Calculated properties

According to rev-vdW-DF2//r²SCAN+rVV10, the reaction O-H* + GaCl3 → O-GaCl2* + HCl on amorphous SiO2 with 4.1×10¹⁴ OH/cm² (1.45 nm² supercell) (remark: r2SCAN+rVV10 missed its lab check on barriers; one patch of a glass that a learned potential made; the reference surface relaxed to a lower form; the slab has a lower form) has a transition-state level, with the zero of energy at the separated reactants of -0.35 eV.
At the optB88-vdW//r²SCAN+rVV10 level, the reaction [C6H5N]H* + HfCpCl3 → [C6H5N]Hf(C5H5)Cl2* + HCl (HfCpCl3 = trichloro(cyclopentadienyl)hafnium) at a full inhibitor layer of aniline (bound by aniline → C6H6N* + ½ H2; 1.9 per nm²) on clean (0001) facet of Ru (1.57 nm² supercell) (remark: not checked against measurements; a higher saddle may lie on the way; from a constrained structure, not a true saddle; the true top may be higher) shows a transition-state level, with the zero of energy at the separated reactants of -0.42 eV and an activation barrier from the adsorbed state of 1.76 eV.
According to optB88-vdW//r²SCAN+rVV10, the reaction Mo(NtBu)2(NMe2)2 → Mo(NtBu)2(NMe2)* + NMe2* (Mo(NtBu)2(NMe2)2 = bis(tert-butylimido)bis(dimethylamido)molybdenum) at a full inhibitor layer of trimethoxy(propyl)silane (bound by Si(nPr)(OMe)3 → SiC5H13O2* + CH2O* + ½ H2; 2.0 per nm²) on bare W(110) (1.48 nm² cell) (remark: not checked against measurements; the inhibitors move aside, over an unknown barrier) has a transition-state level, with the zero of energy at the separated reactants of 2.35 eV, an activation barrier from the adsorbed state of 3.52 eV and a shift of the transition-state energy by the inhibitor, inhibited less uninhibited surface, each at its best site of 7.15 eV.